## Al atom inserted into amorphous Al3O3N, charge state +3, averaged over the lowest-energy site in each cell
r2SCAN meta-GGA results
remark: a learned potential made the glass
Bader charge of Al: 2.55 e
net spin moment: 0 μB

## (101) surface of α-cristobalite SiO2 with a single-silanol density of 4.9 nm⁻², Al atom (in C2H8AlHfO3; bonded to 2 O and 2 C) of the adsorbed product of the step Hf-O-H* + AlMe3 → Hf-O-AlMe2* + CH4 (earlier: HfCl4 binds at O-H and loses Cl as HCl, then H2O replaces the grafted group's Cl with OH, releasing HCl (three times)), surface concentration Γ = 0.61 nm⁻²
r2SCAN on r2SCAN+rVV10 geometries results
remark: the product may have lower forms
Bader charge of Al (ground state): 2.36 e
Bader charge of Al (with the core hole, counting its charge): 2.56 e
adsorbate's gain of Bader electrons with the core hole (which overstates the charge transfer): 0.12

## Cl/Si(100)-(2×1) (1 ML, one Cl per dimer atom), Al atom (in C2H6Al; bonded to 2 C, and to Cl of the surface) of reacted AlMe3 (split into C2H6AlCl (with Cl from the slab, with no bond to the surface) and CH3 (on Si)), surface concentration Γ = 0.85 nm⁻²
r2SCAN on r2SCAN+rVV10 geometries results
remark: other products may be lower
Bader charge of Al (ground state): 2.27 e
Bader charge of Al (with the core hole, counting its charge): 2.30 e
adsorbate's gain of Bader electrons with the core hole (which overstates the charge transfer): 0.34

## NiAl(110) (clean surface), Al atom (bonded to 3 Cl, and to Ni of the surface) of intact adsorbed AlCl3, surface concentration Γ = 1.08 nm⁻²
r2SCAN on r2SCAN+rVV10 geometries results
Bader charge of Al (ground state): 2.23 e
Bader charge of Al (with the core hole, counting its charge): 1.64 e
adsorbate's gain of Bader electrons with the core hole (which overstates the charge transfer): 1.27

## RuAl(110) (clean surface), surface Al atom (bonded to 6 Ru and 3 Al, and to O of the adsorbate; 0.1 Å above the adsorbate-free surface's top heavy atom) beside reacted Si(OEt)4 (split into C6H15O3Si (on Al and Ru) and C2H5O (on Al and Ru)), surface concentration Γ = 1.00 nm⁻²
r2SCAN on r2SCAN+rVV10 geometries results
remark: other products may be lower
Bader charge of Al (ground state): 1.98 e
Bader charge of Al (with the core hole, counting its charge): 0.80 e

## O(2×1)/Mo(110) with threefold-hollow adsorption at θ_O = 0.5, Al atom (bonded to O and 2 C, and to O of the surface) of intact adsorbed AlMe2(OiPr), surface concentration Γ = 0.89 nm⁻²
r2SCAN on r2SCAN+rVV10 geometries results
remark: at best metastable, as a reacted form is lower
Bader charge of Al (ground state): 2.35 e
Bader charge of Al (with the core hole, counting its charge): 2.54 e
adsorbate's gain of Bader electrons with the core hole (which overstates the charge transfer): 0.37

## single Al atom on free-standing monolayer 1H-WS2 with a V_WS6 vacancy complex (one W and its six S neighbours missing), relaxed adsorption geometry
r2SCAN+rVV10 results
Bader charge of Al: 0.57 e
Hirshfeld moment of Al: 0.04 μB
net spin moment: 1 μB
shortest Al-W distance: 2.97 Å

## hexagonal gallium nitride in P63mc, aluminum on the gallium site at the (10-10) inversion domain boundary (IDB*), defect charge of 0
r2SCAN meta-GGA results
Bader charge of Al (on the site nearest the fault plane): 2.50 e
distance from Al to its nearest atom (on the site nearest the fault plane): 1.884 Å
Bader charge of Al (far from the fault): 2.50 e
distance from Al to its nearest atom (far from the fault): 1.896 Å
relaxation volume (far from the fault): -2.0 Å³